Task: estimate the r²SCAN+rVV10 result for monoclinic niobium diselenide [C2/m].
Answer: density 6.31 g/cm³, energy above competing phases 42 meV/atom, cohesive energy 5.03 eV/atom and states at Fermi level 0.46 per eV per atom
Measurements on NbSe2 (hexagonal, P63/mmc) find a density of 6.3 g/cm³ (298 K).

Task: estimate the r2SCAN result for hexagonal Sc3Rh2In3 [P-62m].
Answer: energy of formation -0.76 eV/atom

Task: estimate the r2SCAN result for hexagonal Nd5Ge3N [P6_3/mcm].
Answer: energy of formation -1.07 eV/atom

Q: What does HSE06 give for pyroxene-type BiGaO3?
A: The complexity factor of the electrons in HSE06 is 1, the electron mass in HSE06, in the lightest direction is 0.36 mₑ, the electron mass in HSE06, in the heaviest direction is 0.43 mₑ, the least vertical distance from the electrons' band to the next, near its edge, in HSE06 is 1.45 eV, the assured complexity factor of the electrons in HSE06 is 1 and the assured density-of-states mass of the electrons in HSE06 is 0.39 mₑ.

Q: What does r2SCAN give for a Ni_{i} center in hexagonal WCo7 [P-6m2] (remark: with one Co atom pushed out of its site)?
A: The volume that one added Ni atom takes up is 23.9 Å³.

Q: What does r2SCAN give for cubic CuAl5Se8 [F-43m]?
A: The volume is 20.9 Å³/atom.

Q: What does r²SCAN+rVV10 give for monoclinic La3Pd4In7 (010) [C2/m]?
A: The surface energy is 1.20 J/m2.

Task: estimate the r2SCAN result for Ag2InGaSe4 [I-4].
Answer: bulk modulus 54 GPa

Q: What does r²SCAN+rVV10 give for monoclinic Ca2LaZn [C2/m]?
A: The mean surface energy of the equilibrium shape is 0.737 J/m², the share of the equilibrium shape on its main form of face is 25 %, the flatness of the equilibrium shape is 1.08, the elongation of the equilibrium shape is 1.07, the sphericity of the equilibrium shape is 0.94 and the formation energy of a 5 nm particle is 0.106 eV per atom.

Task: estimate the optB86b-vdW result for monoclinic Ta2PdS6 (20-1) [C2/m].
Answer: work function 5.73 eV

Q: What does HSE06 give for tetragonal MgSnSb2 [I-42d]?
A: The volume is 34.6 Å³/atom.

Task: estimate the r2SCAN result for a V_{N}⁰ center in monoclinic Hf2Ti2N3 [C2/m].
Answer: change of the net moment by a vacancy 0.00 μB